Calculated properties

With r2SCAN meta-GGA, we obtain for La₃PdC (C2/m, No. 12) an interband ε2 at 0.5 eV of 51, an interband ε2 at 0.75 eV of 34, an interband ε2 at 1 eV of 27, an interband ε2 at 1.25 eV of 23, an interband ε2 at 1.5 eV of 19 and an interband ε2 at 2 eV of 16.
With r2SCAN meta-GGA, we obtain for Y₂CuAl₃ (P3m1, No. 156) an interband ε2 at 3 eV of 13 and an interband ε2 at 5 eV of 7.4.
Calculations on Ca₂Pt₃AgSn₄ (P4̄m2, No. 115) with r2SCAN meta-GGA yield an interband ε2 at 0.5 eV of 89, an interband ε2 at 0.75 eV of 44, an interband ε2 at 1 eV of 25, an interband ε2 at 1.25 eV of 19, an interband ε2 at 1.5 eV of 17 and an interband ε2 at 2 eV of 12.
Calculations on Ba₂Pt₄Ga₃Si (P4̄m2, No. 115) with r2SCAN meta-GGA yield an interband ε2 at 0.5 eV of 70, an interband ε2 at 0.75 eV of 36, an interband ε2 at 1 eV of 41, an interband ε2 at 1.25 eV of 30, an interband ε2 at 1.5 eV of 21 and an interband ε2 at 2 eV of 14.